First-principles data

With hybrid DFT (HSE06), we obtain for Cd2 Mg1 Te4 Zn1 (space group I-4) (carriers: electrons) a minimum eigenvalue of the electron effective mass tensor at the HSE06 level of 0.13 m₀, a largest principal electron effective mass (HSE06) of 0.14 m₀, an assured conduction-band density of states effective mass at the HSE06 level of 0.13 m₀, an n-type Fermi surface complexity factor N_v*K* from HSE06 of 0.9, an assured electron Fermi-surface complexity factor N_v*K* at the HSE06 level of 0.9 and a minimum vertical separation between the two lowest conduction bands near the CBM (HSE06) of 1.2 eV.

With hybrid DFT (HSE06), we obtain for Ba3 O6 Y2 (space group I4/mmm) (carriers: electrons) a minimum eigenvalue of the electron effective mass tensor at the HSE06 level of 0.85 m₀, an assured conduction-band density of states effective mass at the HSE06 level of 2.26 m₀, an n-type Fermi surface complexity factor N_v*K* from HSE06 of 2.3, an assured electron Fermi-surface complexity factor N_v*K* at the HSE06 level of 2.3, a minimum vertical separation between the two lowest conduction bands near the CBM (HSE06) of 1.97 eV and a HSE06 minimum same-k energy spacing from the lowest conduction band to the next near the conduction band minimum (up to 5 eV) of 1.97 eV.

With hybrid DFT (HSE06), we obtain for Zn₂SiO₄ phase IV (carriers: electrons) a minimum eigenvalue of the electron effective mass tensor at the HSE06 level of 0.37 m₀, a largest principal electron effective mass (HSE06) of 0.41 m₀, an assured conduction-band density of states effective mass at the HSE06 level of 0.38 m₀, an n-type Fermi surface complexity factor N_v*K* from HSE06 of 1, an assured electron Fermi-surface complexity factor N_v*K* at the HSE06 level of 1 and a minimum vertical separation between the two lowest conduction bands near the CBM (HSE06) of 1.56 eV.

With hybrid DFT (HSE06), we obtain for Hf1 O4 Sn1 (space group P2/c) (carriers: electrons) a minimum eigenvalue of the electron effective mass tensor at the HSE06 level of 0.39 m₀, a largest principal electron effective mass (HSE06) of 0.85 m₀, an assured conduction-band density of states effective mass at the HSE06 level of 0.49 m₀, an n-type Fermi surface complexity factor N_v*K* from HSE06 of 1, an assured electron Fermi-surface complexity factor N_v*K* at the HSE06 level of 1 and a minimum vertical separation between the two lowest conduction bands near the CBM (HSE06) of 1.23 eV.

With hybrid DFT (HSE06), we obtain for SrCdO2 (space group Pnma) (carriers: electrons) a minimum eigenvalue of the electron effective mass tensor at the HSE06 level of 0.30 m₀, a largest principal electron effective mass (HSE06) of 0.33 m₀, an assured conduction-band density of states effective mass at the HSE06 level of 0.31 m₀, an n-type Fermi surface complexity factor N_v*K* from HSE06 of 1, an assured electron Fermi-surface complexity factor N_v*K* at the HSE06 level of 1 and a minimum vertical separation between the two lowest conduction bands near the CBM (HSE06) of 1.49 eV.

Calculations on O4 Pb1 Ti1 (space group I4₁md) (carriers: electrons) with hybrid DFT (HSE06) yield a minimum eigenvalue of the electron effective mass tensor at the HSE06 level of 0.27 m₀, a largest principal electron effective mass (HSE06) of 0.53 m₀, an assured conduction-band density of states effective mass at the HSE06 level of 0.40 m₀, an n-type Fermi surface complexity factor N_v*K* from HSE06 of 1, an assured electron Fermi-surface complexity factor N_v*K* at the HSE06 level of 1 and a minimum vertical separation between the two lowest conduction bands near the CBM (HSE06) of 0.02 eV.

With hybrid DFT (HSE06), we obtain for Be2 Mg1 S3 (space group Cc) (carriers: electrons) a minimum eigenvalue of the electron effective mass tensor at the HSE06 level of 0.34 m₀, a largest principal electron effective mass (HSE06) of 0.55 m₀, an assured conduction-band density of states effective mass at the HSE06 level of 0.40 m₀, an n-type Fermi surface complexity factor N_v*K* from HSE06 of 1, an assured electron Fermi-surface complexity factor N_v*K* at the HSE06 level of 1 and a minimum vertical separation between the two lowest conduction bands near the CBM (HSE06) of 1.94 eV.

With hybrid DFT (HSE06), we obtain for Ag2 Hf1 Te3 (space group C2/m) (carriers: electrons) a minimum eigenvalue of the electron effective mass tensor at the HSE06 level of 0.45 m₀, a largest principal electron effective mass (HSE06) of 4.64 m₀, an assured conduction-band density of states effective mass at the HSE06 level of 1.83 m₀, an n-type Fermi surface complexity factor N_v*K* from HSE06 of 2.7, an assured electron Fermi-surface complexity factor N_v*K* at the HSE06 level of 2.7 and a minimum vertical separation between the two lowest conduction bands near the CBM (HSE06) of 0.28 eV.

Calculations on As3 In5 S3 (space group Pmm2) (carriers: electrons) with hybrid DFT (HSE06) yield a minimum eigenvalue of the electron effective mass tensor at the HSE06 level of 0.10 m₀, a largest principal electron effective mass (HSE06) of 0.15 m₀, an assured conduction-band density of states effective mass at the HSE06 level of 0.12 m₀, an n-type Fermi surface complexity factor N_v*K* from HSE06 of 0.9, an assured electron Fermi-surface complexity factor N_v*K* at the HSE06 level of 0.9 and a minimum vertical separation between the two lowest conduction bands near the CBM (HSE06) of 1.42 eV.

Calculations on Ag4 In4 O32 Se7 Te1 (space group Cm) (carriers: electrons) with hybrid DFT (HSE06) yield a minimum eigenvalue of the electron effective mass tensor at the HSE06 level of 0.36 m₀, a largest principal electron effective mass (HSE06) of 0.53 m₀, an assured conduction-band density of states effective mass at the HSE06 level of 0.43 m₀, an n-type Fermi surface complexity factor N_v*K* from HSE06 of 1, an assured electron Fermi-surface complexity factor N_v*K* at the HSE06 level of 1 and a minimum vertical separation between the two lowest conduction bands near the CBM (HSE06) of 1.58 eV.

With hybrid DFT (HSE06), we obtain for Hg1 Se4 Sn1 Tl2 (space group I-42m) (carriers: electrons) a minimum eigenvalue of the electron effective mass tensor at the HSE06 level of 0.46 m₀, a largest principal electron effective mass (HSE06) of 0.56 m₀, an assured conduction-band density of states effective mass at the HSE06 level of 0.51 m₀, an n-type Fermi surface complexity factor N_v*K* from HSE06 of 1, an assured electron Fermi-surface complexity factor N_v*K* at the HSE06 level of 1 and a minimum vertical separation between the two lowest conduction bands near the CBM (HSE06) of 1.31 eV.

Calculations on Ba2 O6 Sr1 U1 (space group Fm-3m) with hybrid DFT (HSE06) (remark: or more) yield a minimum eigenvalue of the electron effective mass tensor at the HSE06 level of 50 m₀ and a largest principal electron effective mass (HSE06) of 50 m₀.

With hybrid DFT (HSE06), we obtain for In2 Mg1 N2 (space group R-3m) (carriers: electrons) a minimum eigenvalue of the electron effective mass tensor at the HSE06 level of 0.08 m₀, a largest principal electron effective mass (HSE06) of 0.16 m₀, an assured conduction-band density of states effective mass at the HSE06 level of 0.12 m₀, an n-type Fermi surface complexity factor N_v*K* from HSE06 of 1, an assured electron Fermi-surface complexity factor N_v*K* at the HSE06 level of 1 and a HSE06 minimum same-k energy spacing from the lowest conduction band to the next near the conduction band minimum (up to 5 eV) of 3.34 eV.